{"formula": "Ta2Si (ditantalum silicide)", "sg": "I4/mcm, #140", "case": "(001) in-plane biaxial strain of -3%", "xc": "r²SCAN", "mean density of states in a window of roughly ±0.2 eV centred on EF [states/eV per atom]": 0.440, "E_strained − E_unstrained [meV atom⁻¹]": 34.74, "⟨σ∥⟩ (tension positive) [GPa]": -12.00}
{"formula": "HfTe", "sg": "P-6m2", "xc": "LDA", "mean density of states in a window of roughly ±0.2 eV centred on EF [states/eV per atom]": 0.115}
{"formula": "Hf2V3Pt", "sg": "R-3m, #166", "case": "uniaxial strain ∥ [0001]: -0.75%", "xc": "PBEsol", "mean density of states in a window of roughly ±0.2 eV centred on EF [states/eV per atom]": 0.818, "E_strained − E_unstrained [meV atom⁻¹]": 0.738, "uniaxial stress (tension positive) [GPa]": -1.779}
{"formula": "VMoSi3Ge", "sg": "Cm, #8", "case": "(100) in-plane biaxial strain of +4.5%", "xc": "LDA", "mean density of states in a window of roughly ±0.2 eV centred on EF [states/eV per atom]": 0.373, "E_strained − E_unstrained [meV atom⁻¹]": 64.31, "⟨σ∥⟩ (tension positive) [GPa]": 16.10}
{"formula": "Ga2Se2Te", "sg": "R-3m, #166", "case": "cell parameters taken from Sb2Se2Te", "xc": "r2SCAN+rVV10", "mean density of states in a window of roughly ±0.2 eV centred on EF [states/eV per atom]": 0.520}
{"formula": "Au5Se", "sg": "P-62m", "xc": "HSE06", "mean density of states in a window of roughly ±0.2 eV centred on EF [states/eV per atom]": 0.134}
{"formula": "ordered Cs0.5K0.5AlPb", "sg": "P4mm, #99", "case": "cell parameters taken from CsKIn2Pb2", "xc": "PBEsol", "remark": "doubtful", "mean density of states in a window of roughly ±0.2 eV centred on EF [states/eV per atom]": 0.351}
{"formula": "AuGeTe4", "sg": "C2/m, #12", "case": "(010) in-plane biaxial strain of +2.4%", "xc": "r²SCAN", "mean density of states in a window of roughly ±0.2 eV centred on EF [states/eV per atom]": 0.460, "⟨σ∥⟩ (tension positive) [GPa]": 0.750}
{"formula": "MgNi2Al", "sg": "P63/mmc, #194", "xc": "HSE06", "mean density of states in a window of roughly ±0.2 eV centred on EF [states/eV per atom]": 0.340}
{"formula": "SrAg2PbS4", "sg": "I-42m, #121", "case": "uniaxial strain ∥ [100]: +1.5%", "xc": "TM", "mean density of states in a window of roughly ±0.2 eV centred on EF [states/eV per atom]": 0.572}
{"formula": "V2Ir3Mg", "sg": "P4/mmm, #123", "case": "cell parameters taken from V2Ir3Al", "xc": "r²SCAN", "mean density of states in a window of roughly ±0.2 eV centred on EF [states/eV per atom]": 0.859, "free-carrier plasma energy averaged over all directions [eV]": 5.896, "bare in-plane plasma frequency ωp,ab [eV]": 6.224, "Drude plasma energy ħω_p along the c axis [eV]": 5.176, "product of resistivity and electron mean free path, averaged over directions [10⁻¹⁶ Ω m²]": 7.560, "bulk resistivity × MFP, basal plane [10⁻¹⁶ Ω m²]": 6.525}
{"formula": "Rh2AuAl", "sg": "P4/mmm", "xc": "PBEsol", "mean density of states in a window of roughly ±0.2 eV centred on EF [states/eV per atom]": 0.931, "mean Fermi speed [10⁵ m/s]": 3.049}
{"formula": "RhPt2Sn", "sg": "P4/mmm", "case": "-2.4% uniaxial strain along [110]", "xc": "r2SCAN+SOC", "mean density of states in a window of roughly ±0.2 eV centred on EF [states/eV per atom]": 0.600, "mean Fermi speed [10⁵ m/s]": 3.052, "E_strained − E_unstrained [meV atom⁻¹]": 8.619, "uniaxial stress (tension positive) [GPa]": -7.703}
{"formula": "TiTaAlC", "sg": "P-6m2", "xc": "WC", "mean density of states in a window of roughly ±0.2 eV centred on EF [states/eV per atom]": 0.350}
{"formula": "LaPt2Sn", "sg": "R-3m", "xc": "WC+SOC", "mean density of states in a window of roughly ±0.2 eV centred on EF [states/eV per atom]": 0.516}
{"formula": "HfTiNb6", "sg": "Cmmm", "xc": "PBEsol", "mean density of states in a window of roughly ±0.2 eV centred on EF [states/eV per atom]": 1.623}
{"formula": "ordered MnSb0.2As0.8", "sg": "Immm, #71", "xc": "HSE06", "mean density of states in a window of roughly ±0.2 eV centred on EF [states/eV per atom]": 0.239, "electron spin polarization in an energy window around EF [%]": 72.93, "largest atomic spin magnetic moment [μB]": 4.380}
{"formula": "Ti2TaWC4", "sg": "P2/m, #10", "xc": "PBEsol", "mean density of states in a window of roughly ±0.2 eV centred on EF [states/eV per atom]": 0.341, "polycrystalline shear modulus in the Voigt-Reuss-Hill approximation [GPa]": 221.6, "isotropic Young's modulus in the Voigt–Reuss–Hill (VRH) scheme [GPa]": 538.7, "Poisson's ratio (Voigt–Reuss–Hill average)": 0.215, "isotropic aggregate VP [km s⁻¹]": 7.690, "transverse sound velocity vt of the polycrystalline aggregate [km s⁻¹]": 4.632}
{"formula": "ScZrN", "sg": "P-6m2", "case": "+1.5% biaxial strain in the (11-20) plane", "xc": "MS-PBEl", "mean density of states in a window of roughly ±0.2 eV centred on EF [states/eV per atom]": 0.384, "E_strained − E_unstrained [meV atom⁻¹]": 5.324, "⟨σ∥⟩ (tension positive) [GPa]": 3.804}
{"formula": "TaCu2In", "sg": "Fm-3m, #225", "case": "+3% biaxial strain parallel to (110), zero out-of-plane strain", "xc": "r2SCAN+SOC", "mean density of states in a window of roughly ±0.2 eV centred on EF [states/eV per atom]": 0.458, "mean Fermi speed [10⁵ m/s]": 3.357}
{"formula": "1T-tantalum(IV) selenide", "sg": "P-3m1, #164", "xc": "rev-vdW-DF2", "mean density of states in a window of roughly ±0.2 eV centred on EF [states/eV per atom]": 0.513, "mean Fermi speed [10⁵ m/s]": 5.348}
{"formula": "WP2 (tungsten diphosphide)", "sg": "Immm, #71", "xc": "HSE06", "mean density of states in a window of roughly ±0.2 eV centred on EF [states/eV per atom]": 0.361}
{"formula": "Ni2Sn", "sg": "Pmmn, #59", "xc": "r²SCAN", "mean density of states in a window of roughly ±0.2 eV centred on EF [states/eV per atom]": 0.438, "free-carrier plasma energy averaged over all directions [eV]": 4.147, "product of resistivity and electron mean free path, averaged over directions [10⁻¹⁶ Ω m²]": 14.43}
{"formula": "HfNbN2", "sg": "Pmm2, #25", "xc": "TM", "mean density of states in a window of roughly ±0.2 eV centred on EF [states/eV per atom]": 0.551, "mean Fermi speed [10⁵ m/s]": 3.293}